Relaxed structures from a DFT study of interstitial F at the As core of the 90° Shockley partial in GaAs (F-43m)

They can include metastable forms and reference structures, such as a clean host or a free molecule. Learned potentials proposed many of the starting structures, and made any amorphous part.

The defect in the dipole's cell (As288FGa288, charge -1), relaxed in r2SCAN:
577
Lattice="19.6274 -19.6999 0.0151 21.968 19.6999 -0.0305 0 0 16.0337" pbc="T T T"
As 20.457 -16.83 0.033
Ga 22.743 -16 0.022
As 15.691 -13.533 0.022
As 22.641 -13.542 0.011
Ga 18.012 -12.712 0.018
As 10.982 -10.256 0.023
As 17.97 -10.252 0.01
Ga 20.29 -9.437 0.003
As 20.313 -6.979 0
Ga 8.589 -6.12 0.018
Ga 15.692 -6.139 0
As 8.495 -3.664 0.021
Ga 3.806 -2.881 0.026
Ga 18.17 -2.866 -0.003
As 18.514 -0.42 0
As 38.265 -0.434 -0.003
As 35.463 2.817 0.03
Ga 30.596 3.599 0.03
Ga 37.774 3.709 0.012
Ga 16.655 3.764 -0.012
As 30.616 6.088 0.003
As 23.594 6.151 -0.014
Ga 19.015 6.997 -0.015
Ga 25.927 6.957 -0.015
Ga 32.948 6.953 0.002
As 19.02 9.446 -0.012
As 25.952 9.419 -0.011
Ga 28.278 10.242 -0.006
Ga 21.325 10.253 -0.012
As 14.375 12.693 -0.014
As 21.274 12.71 -0.009
As 28.244 12.71 -0.01
Ga 23.582 13.523 -0.008
As 23.469 15.98 -0.006
Ga 18.833 16.798 -0.015
Ga 31.894 -2.934 0.116
As 3.474 -0.427 0.101
Ga 1.146 0.411 0.064
Ga 7.912 0.391 0.063
Ga 13.89 0.623 0.264
As 32.575 -0.604 0.861
Ga 11.647 0.611 1.3
Ga 12.171 -6.049 1.943
As 12.231 -3.568 1.851
As 34.81 -0.623 1.88
As 28.768 -0.475 1.869
Ga 24.329 0.41 1.939
As 10.983 2.933 1.89
Ga 8.713 7.006 1.935
As 17.003 -16.82 2.035
Ga 19.305 -15.989 2.031
As 19.183 -13.536 2.018
As 26.057 -13.513 1.984
Ga 14.481 -12.744 2.024
Ga 21.488 -12.718 2.01
As 14.468 -10.261 2.012
As 21.443 -10.264 2.003
As 28.307 -10.263 1.974
Ga 30.612 -9.504 1.977
Ga 9.818 -9.39 2.027
Ga 16.802 -9.433 2.015
Ga 23.744 -9.436 1.997
As 30.597 -7.078 1.972
As 16.832 -6.964 2.016
As 23.762 -6.986 1.992
As 9.823 -6.899 2.016
Ga 19.168 -6.152 2.005
Ga 26.067 -6.177 1.978
As 5.019 -3.686 2.037
As 19.289 -3.692 2.007
As 26.152 -3.722 1.968
Ga 35.112 -3.058 2.031
Ga 21.628 -2.863 1.99
Ga 28.458 -2.937 1.963
Ga 14.672 -2.805 1.976
As 21.966 -0.415 1.978
Ga 17.497 0.42 2.032
Ga 39.292 0.425 2.024
As 4.254 2.862 2.01
As 17.732 2.879 1.995
As 24.651 2.858 1.976
Ga 34.165 3.567 2.017
Ga 6.506 3.747 1.962
Ga 20.043 3.7 2.003
Ga 27.022 3.654 1.976
Ga 13.226 3.822 1.96
As 27.103 6.123 1.987
As 34.113 6.071 2.001
As 13.281 6.24 1.987
As 20.139 6.158 1.996
Ga 29.447 6.937 2.014
Ga 15.578 7.01 1.987
Ga 22.456 6.969 2.003
As 22.476 9.43 2
As 29.467 9.424 2.001
As 15.57 9.451 1.99
Ga 24.796 10.243 2.004
Ga 17.866 10.253 1.995
As 17.814 12.7 1.999
As 24.759 12.709 2.002
Ga 20.105 13.521 1.997
Ga 27.076 13.551 2.002
As 19.985 15.975 1.997
Ga 22.272 16.804 1.995
As 21.974 19.265 2.015
Ga 32.885 -6.304 2.061
As 32.849 -3.884 2.134
Ga 7.338 -2.801 2.069
As 15.208 -0.396 2.057
Ga 4.66 0.414 2.087
As 31.708 2.787 2.091
As 7.04 -0.347 2.212
Ga 31.001 0.418 2.374
As 11.753 -0.361 3.628
Ga 11.184 -2.749 3.911
Ga 27.643 0.397 3.854
As 14.297 2.874 3.947
Ga 9.87 3.796 3.92
As 9.855 6.226 3.931
As 20.454 -16.833 4.034
Ga 22.744 -16.004 4.029
As 22.628 -13.553 4.014
As 15.694 -13.538 4.022
Ga 18.014 -12.717 4.019
Ga 24.918 -12.731 4.002
As 10.986 -10.253 4.024
As 17.975 -10.258 4.012
As 24.864 -10.286 3.998
Ga 27.157 -9.485 3.982
Ga 13.308 -9.381 4.005
Ga 20.293 -9.442 4.006
As 27.141 -7.054 3.985
As 20.319 -6.985 4.001
As 13.319 -6.894 3.981
Ga 29.449 -6.341 3.974
Ga 22.63 -6.156 3.993
Ga 15.674 -6.105 4.017
Ga 8.668 -6.006 4.027
As 29.434 -3.93 3.957
As 22.742 -3.702 3.987
As 15.765 -3.639 4.024
As 8.694 -3.5 4.033
Ga 3.775 -2.89 4.029
Ga 25.062 -2.885 3.972
Ga 18.146 -2.844 4.008
As 3.443 -0.434 4.037
As 25.343 -0.431 3.986
As 38.102 -0.43 3.978
Ga 1.122 0.409 4.033
Ga 14.05 0.4 4.04
Ga 20.889 0.412 4.031
Ga 35.738 0.418 4.001
As 28.183 2.812 3.991
As 21.184 2.864 4.003
As 35.447 2.863 4.006
As 7.587 2.99 3.99
Ga 16.59 3.697 3.989
Ga 23.536 3.664 4.018
Ga 37.777 3.704 3.994
As 23.62 6.134 4.004
As 30.609 6.118 4.049
As 16.685 6.155 3.991
Ga 25.958 6.936 4.017
Ga 12.144 7.017 3.986
Ga 18.987 6.972 3.998
Ga 32.956 6.956 4.006
As 12.128 9.442 3.984
As 19.004 9.428 4.001
As 25.983 9.418 4.006
Ga 14.432 10.212 4.014
Ga 21.308 10.247 4.002
Ga 28.306 10.283 4.006
As 14.401 12.641 4.047
As 21.26 12.704 4.005
As 28.305 12.769 4
Ga 16.674 13.486 4.023
Ga 23.566 13.52 4.002
As 23.443 15.976 4.003
Ga 18.836 16.812 4.007
As 36.216 -3.768 4.069
Ga 31.659 -3.064 4.115
As 18.526 -0.402 4.069
Ga 30.588 3.644 4.079
Ga 8.078 0.6 4.295
As 31.126 -0.669 4.574
Ga 10.315 0.597 5.329
As 28.885 -0.67 5.678
Ga 28.367 -3.071 5.949
As 10.954 2.919 5.902
As 16.98 -16.821 6.036
Ga 19.29 -16.001 6.033
As 19.173 -13.545 6.026
As 26.051 -13.516 6.02
Ga 14.533 -12.686 6.024
Ga 21.479 -12.731 6.019
As 21.429 -10.276 6.013
As 28.305 -10.273 5.985
As 14.494 -10.221 6.006
Ga 23.729 -9.455 5.999
Ga 30.607 -9.492 6.002
Ga 9.823 -9.388 6.028
Ga 16.823 -9.417 6.014
As 30.581 -7.068 6.002
As 16.847 -6.96 6.005
As 23.734 -7.009 5.998
As 9.825 -6.899 6.028
Ga 19.178 -6.152 6.004
Ga 26.034 -6.209 5.988
Ga 12.17 -6.046 6.005
As 26.063 -3.767 5.999
As 4.996 -3.714 6.021
As 19.294 -3.698 5.994
As 12.22 -3.561 6.003
Ga 21.627 -2.869 5.996
Ga 35.023 -2.919 6.043
Ga 7.301 -2.82 6.017
Ga 14.63 -2.775 6.05
As 34.761 -0.45 6.04
As 22.01 -0.433 6.016
Ga 39.228 0.417 6.008
As 24.683 2.815 6.027
As 4.245 2.866 6.021
As 17.705 2.873 5.999
As 31.96 2.862 6.042
Ga 27.069 3.585 6.034
Ga 6.509 3.745 6.018
Ga 13.242 3.716 5.961
Ga 20.03 3.684 5.997
Ga 34.275 3.723 6.024
As 20.131 6.147 5.998
As 27.124 6.08 6.031
As 13.265 6.165 5.976
As 34.183 6.181 6.009
Ga 8.715 6.992 5.951
Ga 15.56 6.97 6.001
Ga 22.449 6.962 5.998
Ga 29.447 6.96 6.046
As 15.57 9.413 6.015
As 22.472 9.423 6.001
As 29.466 9.439 6.019
Ga 17.861 10.241 6.011
Ga 24.791 10.236 6.002
As 17.817 12.693 6.028
As 24.75 12.698 6.001
Ga 20.103 13.533 6.01
Ga 27.065 13.531 5.999
As 19.986 15.992 6.02
Ga 22.275 16.819 6.011
As 21.962 19.279 6.009
Ga 32.863 -6.256 6.053
As 32.794 -3.817 6.105
As 6.756 -0.41 6.099
Ga 24.379 0.346 6.11
Ga 4.478 0.403 6.066
Ga 17.315 0.427 6.056
As 14.923 -0.326 6.188
Ga 32.503 0.456 6.217
As 10.203 -0.39 7.638
Ga 10.809 -2.778 7.913
Ga 9.883 3.767 7.92
As 20.443 -16.834 8.042
Ga 22.732 -16.009 8.034
As 22.627 -13.555 8.025
As 15.703 -13.515 8.035
Ga 18.019 -12.706 8.032
Ga 24.907 -12.701 8.011
As 24.861 -10.265 8.007
As 11.001 -10.219 8.037
As 17.971 -10.248 8.025
Ga 27.162 -9.474 7.988
Ga 13.332 -9.392 8.014
Ga 20.286 -9.442 8.017
As 20.302 -6.987 8.015
As 27.144 -7.041 7.995
As 13.355 -6.926 7.988
Ga 29.444 -6.279 8.001
Ga 22.614 -6.174 8.006
Ga 8.592 -6.121 8.036
Ga 15.701 -6.129 8.012
As 29.421 -3.854 7.994
As 8.498 -3.665 8.037
As 15.819 -3.676 8.005
As 22.707 -3.726 8.001
Ga 3.808 -2.877 8.039
Ga 18.176 -2.864 8.005
Ga 24.988 -2.827 7.991
As 25.65 -0.493 8.006
As 18.515 -0.42 7.999
As 38.144 -0.413 8.043
Ga 20.838 0.409 7.975
Ga 29.099 0.353 7.956
As 28.418 2.757 7.998
As 7.641 2.871 7.999
As 21.165 2.86 7.999
As 35.473 2.894 8.033
As 14.369 3.003 7.999
Ga 23.513 3.681 7.999
Ga 30.737 3.663 8.048
Ga 37.789 3.726 8.016
Ga 16.651 3.759 8.006
As 23.601 6.141 8.003
As 30.679 6.133 8.035
As 9.848 6.2 7.951
As 16.714 6.197 8.008
Ga 25.937 6.941 8.007
Ga 12.145 6.98 7.977
Ga 19.011 6.994 8.004
Ga 32.995 7.005 8.018
As 12.132 9.409 7.98
As 19.022 9.442 8.011
As 25.959 9.408 8.009
Ga 14.421 10.224 8.013
Ga 28.28 10.243 8.026
Ga 21.322 10.259 8.005
As 14.38 12.666 8.036
As 21.276 12.716 8.009
As 28.247 12.71 8.013
Ga 16.651 13.524 8.02
Ga 23.582 13.531 8.007
As 23.471 15.987 8.007
Ga 18.811 16.824 8.021
As 36.166 -3.716 8.054
Ga 31.642 -2.93 8.069
As 3.46 -0.425 8.106
Ga 1.124 0.408 8.059
Ga 7.914 0.391 8.077
Ga 35.809 0.439 8.065
As 31.45 -0.455 8.177
Ga 13.887 0.623 8.278
Ga 11.646 0.611 9.318
Ga 24.278 0.348 9.834
As 12.232 -3.568 9.869
As 10.98 2.933 9.908
Ga 19.299 -15.991 10.047
As 19.178 -13.539 10.036
As 26.054 -13.517 10.001
Ga 14.538 -12.679 10.046
Ga 21.48 -12.731 10.028
As 21.424 -10.282 10.021
As 28.305 -10.269 9.99
As 14.494 -10.215 10.03
Ga 23.722 -9.47 10.017
Ga 30.616 -9.511 9.995
Ga 9.821 -9.392 10.05
Ga 16.822 -9.408 10.033
As 30.588 -7.088 9.994
As 23.715 -7.03 10.013
As 9.825 -6.9 10.036
As 16.837 -6.949 10.034
Ga 26.012 -6.247 10.005
Ga 32.849 -6.216 10.042
Ga 19.169 -6.148 10.022
Ga 12.173 -6.049 9.961
As 26.005 -3.817 9.984
As 19.276 -3.693 10.026
Ga 28.295 -3.134 10.018
Ga 21.608 -2.868 10.001
Ga 14.674 -2.807 9.991
As 21.914 -0.424 9.986
Ga 17.494 0.415 10.035
Ga 39.291 0.436 10.02
As 24.674 2.81 9.973
As 4.249 2.862 10.023
As 17.727 2.873 10.008
Ga 27.076 3.582 9.965
Ga 6.502 3.744 9.978
Ga 20.037 3.692 10.003
Ga 13.223 3.824 9.977
As 27.124 6.074 9.984
As 13.277 6.243 10.004
As 20.137 6.151 10.006
As 34.185 6.188 10.027
Ga 29.466 6.908 10.044
Ga 8.711 7.003 9.953
Ga 15.577 7.004 10.011
Ga 22.45 6.973 10.004
As 15.572 9.445 10.019
As 22.477 9.433 10.009
As 29.475 9.405 10.027
Ga 17.864 10.258 10.01
Ga 24.794 10.251 10.009
As 17.816 12.709 10.012
As 24.762 12.715 10.012
Ga 20.106 13.531 10.01
Ga 27.078 13.557 10.019
As 19.991 15.985 10.009
Ga 22.277 16.81 10.006
As 21.973 19.269 10.016
As 16.996 -16.809 10.052
As 32.763 -3.766 10.056
As 5.023 -3.681 10.05
Ga 35.007 -2.885 10.06
Ga 7.342 -2.799 10.085
As 28.633 -0.714 10.142
As 15.204 -0.398 10.069
As 34.708 -0.419 10.107
Ga 4.66 0.414 10.092
As 31.979 2.875 10.081
Ga 34.305 3.735 10.054
As 7.041 -0.345 10.224
Ga 32.383 0.463 10.192
As 11.755 -0.362 11.647
As 30.604 -0.633 11.709
Ga 11.185 -2.75 11.93
Ga 27.424 0.389 11.937
Ga 9.87 3.799 11.939
Ga 22.74 -16.008 12.046
As 22.624 -13.559 12.034
As 15.715 -13.515 12.048
Ga 18.029 -12.705 12.044
Ga 24.914 -12.743 12.022
As 17.979 -10.25 12.034
As 24.854 -10.302 12.018
Ga 27.148 -9.512 12.003
Ga 13.307 -9.384 12.029
Ga 20.293 -9.443 12.028
As 27.122 -7.091 12.006
As 20.308 -6.989 12.024
As 13.315 -6.897 12.003
Ga 29.434 -6.408 12.015
Ga 22.617 -6.168 12.017
Ga 15.671 -6.107 12.037
Ga 8.668 -6.007 12.046
As 29.385 -4.021 11.991
As 22.709 -3.717 12.013
As 36.204 -3.725 12.025
As 15.759 -3.641 12.045
Ga 31.526 -2.958 12.002
Ga 3.781 -2.887 12.042
Ga 25.02 -2.907 12.006
Ga 18.139 -2.848 12.028
As 3.454 -0.431 12.044
As 25.165 -0.447 11.959
As 38.215 -0.409 12.032
Ga 1.139 0.412 12.031
Ga 20.847 0.415 12.024
Ga 35.91 0.469 12.014
As 28.172 2.765 12.004
As 14.296 2.873 11.964
As 21.173 2.864 12.002
As 7.586 2.993 12.007
Ga 16.591 3.691 12.005
Ga 23.521 3.673 11.973
Ga 37.808 3.732 12.034
As 16.686 6.15 12.01
As 23.613 6.14 11.997
As 9.857 6.231 11.95
Ga 25.95 6.947 11.985
Ga 32.956 6.944 12.034
Ga 12.146 7.023 12.006
Ga 18.988 6.966 12.007
As 19.008 9.422 12.008
As 25.981 9.426 12.002
As 12.129 9.45 12.006
Ga 21.31 10.246 12.011
Ga 14.421 10.255 12.017
Ga 28.308 10.282 12.017
As 14.382 12.7 12.025
As 21.266 12.703 12.012
As 28.306 12.77 12.015
Ga 16.665 13.522 12.013
Ga 23.57 13.521 12.012
As 23.451 15.977 12.012
Ga 18.841 16.825 12.013
As 20.449 -16.832 12.051
As 10.983 -10.262 12.051
As 8.694 -3.5 12.052
As 18.499 -0.405 12.086
Ga 14.054 0.399 12.057
As 35.496 2.903 12.054
Ga 30.639 3.487 12.071
As 30.63 6.017 12.059
Ga 8.076 0.603 12.31
Ga 10.315 0.598 13.346
As 28.753 -0.596 13.671
As 10.954 2.921 13.919
As 26.055 -13.513 14.04
Ga 14.518 -12.707 14.046
Ga 21.487 -12.725 14.042
As 21.436 -10.27 14.034
As 28.314 -10.266 14.006
As 14.484 -10.238 14.029
Ga 30.617 -9.485 14.033
Ga 9.817 -9.396 14.049
Ga 16.814 -9.426 14.035
Ga 23.736 -9.449 14.021
As 30.605 -7.058 14.035
As 16.84 -6.967 14.027
As 23.745 -7.001 14.019
As 9.822 -6.905 14.048
Ga 19.171 -6.156 14.027
Ga 26.051 -6.209 14.01
Ga 32.862 -6.168 14.029
Ga 12.167 -6.051 14.026
As 26.115 -3.763 14.005
As 4.995 -3.711 14.038
As 19.286 -3.701 14.022
As 32.777 -3.711 14.007
As 12.218 -3.565 14.023
Ga 28.419 -3.008 13.955
Ga 21.618 -2.874 14.02
Ga 35.047 -2.913 14.014
Ga 7.3 -2.819 14.035
As 21.931 -0.425 14.035
As 34.864 -0.449 13.994
Ga 24.241 0.426 14.016
Ga 39.343 0.431 14.024
As 4.245 2.868 14.039
As 17.706 2.872 14.016
As 24.634 2.866 14.004
Ga 6.51 3.747 14.038
Ga 13.245 3.717 13.979
Ga 20.03 3.686 14.004
Ga 27.004 3.675 13.982
As 20.132 6.148 14.011
As 27.094 6.137 14.007
As 34.162 6.139 14.039
As 13.267 6.167 13.993
Ga 29.445 6.933 14.028
Ga 8.719 6.997 13.973
Ga 15.558 6.983 14.01
Ga 22.45 6.961 14.003
As 15.565 9.432 14.014
As 22.472 9.422 14.012
As 29.466 9.421 14.023
Ga 17.864 10.239 14.01
Ga 24.79 10.235 14.008
As 17.822 12.687 14.007
As 24.75 12.697 14.013
Ga 20.11 13.524 14.017
Ga 27.063 13.534 14.012
As 19.999 15.98 14.016
Ga 22.287 16.812 14.023
As 22.037 19.278 14.031
As 16.999 -16.817 14.071
Ga 19.302 -15.993 14.062
As 19.183 -13.538 14.05
Ga 14.627 -2.778 14.071
As 6.756 -0.408 14.115
Ga 4.477 0.404 14.084
Ga 17.315 0.426 14.083
As 31.931 2.741 14.129
Ga 34.257 3.673 14.065
F 31.512 -0.843 14.158
As 14.923 -0.328 14.21
Ga 32.696 0.453 14.667
As 10.201 -0.389 15.655
Ga 27.878 0.403 15.836
Ga 10.806 -2.777 15.931
As 25.473 -0.433 15.931
Ga 9.884 3.767 15.938
Ga 24.921 -12.681 16.03
As 24.887 -10.237 16.025
Ga 13.313 -9.416 16.035
Ga 27.19 -9.434 16.007
As 27.205 -6.985 16.012
As 13.346 -6.944 16.008
Ga 22.631 -6.159 16.024
Ga 29.506 -6.172 16.017
As 36.199 -3.779 16.008
As 15.814 -3.683 16.026
As 22.743 -3.7 16.02
As 29.576 -3.708 15.998
Ga 25.064 -2.874 16
Ga 20.832 0.423 16.024
Ga 35.967 0.373 15.988
As 28.192 2.84 15.972
As 7.642 2.872 16.017
As 21.152 2.87 16.02
As 14.374 3.003 16.016
Ga 23.491 3.695 16.012
As 9.852 6.2 15.97
As 16.716 6.204 16.018
Ga 12.149 6.979 15.996
As 12.138 9.408 16.003
Ga 14.419 10.246 16.012
Ga 16.671 13.482 16.009
